Calculated properties

[optPBE-vdW] RbBeP [P63/mmc]: hole eff. mass (directional harmonic avg.) = 0.424 m₀
[DFT (r2SCAN)] Ga2Al3PAs4 [Imm2]: mean atomic volume = 22.3 Å³ per atom
[DFT (LDA)] tetragonal SnO, +2.4% uniaxial strain along [110]: average DOS within approximately ±0.2 eV of the Fermi level = 0.062 states/eV per atom, E_strain = 5.339 meV per atom, applied uniaxial stress (σ > 0 for tension) = 4.302 GPa
[DD-RSH-CAM] orthorhombic Sb2Se3 [Pnma], +3% shear strain between [001] and [010]: calculated VBM–CBM gap = 1.33 eV [experimental value: unstrained Sb2Se3 (Pnma): band gap = 1.15 eV]
[rev-vdW-DF2] C2N2Te2 [P212121] (remark: doubtful): hole eff. mass (directional harmonic avg.) = 2.551 m₀
[MEAM (force field)] Mn2Fe2Co3 [R3m]: bulk modulus B = 182 GPa
[hybrid DFT (HSE06)] AsTe [Fm-3m], +2.4% shear strain between [001] and [110]: calculated VBM–CBM gap = 0.00 eV
[DFT (r2SCAN)] BaBiF6 [R-3m], at 8 GPa: average DOS within approximately ±0.2 eV of the Fermi level = 0.390 states/eV per atom
[hybrid DFT (HSE06)] KZnCl3 [Pm-3m]: bulk modulus B = 39 GPa
[DFT (r2SCAN)] Ag2Cu2Al [Imm2], -2% uniaxial strain along [100] (remark: doubtful): E_strain = 0.944 meV per atom
[hybrid DFT (HSE06)] Hg3Cd5S7Se [P3m1]: E_f = -0.54 eV/atom
[SCAN] Mg2SnZnO4 [P2/m], at 8 GPa (remark: doubtful): hole eff. mass (directional harmonic avg.) = 0.927 m₀
[PET-MAD-S 1.6 (machine-learned potential)] Sc2Ni4AlSi3 [P-4m2], +3.38% shear strain between [110] and [001]: E_strain = 3.306 meV per atom, shear stress τ = 2.315 GPa
[DFT (PBEsol)] PbPtO4 [P2/m]: average Pb-site bond length (6 nearest neighbors) = 2.200 angstrom
[r2SCAN+D3(BJ)] Mg3Cu3Sb4 [P-43m]: average DOS within approximately ±0.2 eV of the Fermi level = 0.414 states/eV per atom
[revPBE0] Ag4CuAuNb2Te8 [I-4m2], at 3 GPa: calculated VBM–CBM gap = 2.27 eV
[HSE06+D3] C2H12F6N6Ti [C2/m], +2.4% biaxial strain in the (001) plane: calculated VBM–CBM gap = 4.71 eV
[DFT (PBEsol)] V2C [P-3m1]: average DOS within approximately ±0.2 eV of the Fermi level = 0.535 states/eV per atom
[r2SCAN+D3(BJ)] C3H12BN [R3m], at 3 GPa: mean atomic volume = 6.5 Å³ per atom
[SCAN+rVV10] C3H12InN [R3m] (remark: doubtful: it relaxed to a cell whose proportions differ from the given one's by over 8%): mean atomic volume = 9.9 Å³ per atom
[r2SCAN+SOC] Ru3Ga2B2 [Cmmm]: mean atomic volume = 11.3 Å³ per atom
[DFT (r2SCAN)] Cd5HgS5Te [P3m1]: lowest optical phonon frequency at Γ (imaginary shown as negative) = 18.61 cm^-1
[optB88-vdW] Mo3VS8 [Cmcm]: average DOS within approximately ±0.4 eV of the Fermi level = 0.360 states/eV per atom
[r2SCAN+rVV10] C3H6N10O3 [P1], at 4 GPa: hole eff. mass (directional harmonic avg.) = 1.733 m₀